| formula | space group | case | functional | remark | γ_surf [J/m²] |
|---|---|---|---|---|---|
| FeTiTe | F-43m | (331) surface, no spin | r2SCAN | may be polar | 1.77 |
| Mg2TlSn2As5 | P-4, No. 81 | (110)-oriented surface | r²SCAN+rVV10 | - | 0.81 |
| InAlSe2 | C2/c, No. 15 | (100)-oriented surface | r²SCAN+rVV10 | perhaps lowered by a distortion | 0.19 |
| ScGe2 | Cmcm, No. 63 | (061)-oriented surface | LDA | - | 1.31 |
| HfTiO4 | C2, No. 5 | (111)-oriented surface | r2SCAN | - | 0.96 |
| Lu2Si2O7 | P43212, No. 96 | (201)-oriented surface | r2SCAN | perhaps lowered by a distortion | 1.47 |
| CuAu2TaTe4 | Pma2, No. 28 | (120)-oriented surface | r²SCAN+rVV10 | - | 0.58 |
| Pd2HfGa | P63/mmc, No. 194 | (10-10)-oriented surface | PBEsol | - | 1.94 |
| CdBeSiTe4 | I-4 | (100) surface | r²SCAN+rVV10 | - | 0.45 |
| HfTiMo | P3m1, No. 156 | (01-12)-oriented surface | r2SCAN | - | 2.11 |
| ScZrRh2SbTe | P-4m2 | (100) surface | r²SCAN+rVV10 | may be polar | 1.70 |
| ZrPt5Si | P4/mmm, No. 123 | (112)-oriented surface | r2SCAN | - | 1.78 |
| Ta2NiRhBe2 | Cmcm, No. 63 | (001)-oriented surface, without spin polarization | r2SCAN | - | 2.46 |
| Cs2AgH2I2F3 | C2, No. 5 | (151)-oriented surface | r²SCAN+rVV10 | - | 0.23 |
| Hf9GeTe17 | P3m1 | (0001) surface | r2SCAN | - | 0.05 |
| HoScRe3Os | P63mc | (11-20) surface | r2SCAN | - | 2.54 |
| La3BN3 | P4/mmm, No. 123 | (110)-oriented surface | PBEsol | - | 0.84 |
| Na14Tl | P42/mnm | (201) surface | r2SCAN | - | 0.25 |
| Sc4Zr2Cu8Be12Zn3 | I4/mmm, No. 139 | (100)-oriented surface | LDA | - | 2.20 |
| Pr4Cu2Te3 | C2/m, No. 12 | (20-3)-oriented surface | r2SCAN | - | 0.61 |
| NiCu3Ga | Cm, No. 8 | (001)-oriented surface, without spin polarization | r2SCAN | - | 1.70 |
| PtReN2 | P63/mmc, No. 194 | (10-12)-oriented surface | PBEsol | - | 2.67 |
| La2ScGaO6 | P21/c | (211) surface | r2SCAN | - | 1.18 |
| AgBi2Te4 | R-3m, No. 166 | (10-17)-oriented surface | LDA | - | 0.35 |
| PdW18S35 | P3m1, No. 156 | (0001)-oriented surface | r²SCAN+rVV10 | - | 0.20 |
| Ir2SnSb4Te | Pnnm, No. 58 | (100)-oriented surface | r2SCAN | - | 0.97 |
| K8Ag8Mg8HfSn7O32 | P1, No. 1 | (100)-oriented surface | r²SCAN+rVV10 | may be polar | 0.95 |
| Sr3CuZn2Si3 | Cmcm, No. 63 | (011)-oriented surface | LDA | - | 0.99 |
| HgZnSeS | R3m, No. 160 | (01-18)-oriented surface | r²SCAN+rVV10 | - | 0.47 |
| Sb4TeSe5 | Pmn21 | (021) surface | r²SCAN+rVV10 | - | 0.29 |
| CaRhGe3 | Pm-3n | (100) surface | PBEsol | - | 1.04 |
| Ba2PdHfO6 | Fm-3m, No. 225 | (100)-oriented surface | r²SCAN+rVV10 | - | 1.65 |